Compound, Theory, Remark, Energy of the proposed path's top above the separately adsorbed reactants [eV]
adsorbed HfBr reacting with adsorbed H to give adsorbed Hf and adsorbed HBr on Si-terminated HfSi(210) (axes b < c < a), RPBE//rev-vdW-DF2, "no saddle, and the path may rise further", 2.46
the reaction Ta(NH2)I4* + H* → Ta(NH2)I3* + HI* on N-terminated ε-TaN(10-11), r²SCAN+rVV10//rev-vdW-DF2, "the same calculation in rev-vdW-DF2 missed its lab check; the barrier may be far too high, as the path may not begin at the reactant's lowest pose; no saddle, and the path may rise further", 2.39